Q: What does hybrid DFT (HSE06) give for an O vacancy with added NH near the a-SiO$_2$/a-InGaZnO$_4$ interface (0.8 Å from interface 1 on the amorphous InGaZnO$_4$ side) (remark: one site in one model; a lower structure may be missing; not checked against measurements)?
A: The binding energy (positive if bound) relative to a free NH radical (Fermi level at the CBM of amorphous InGaZnO4) is 5.02 eV.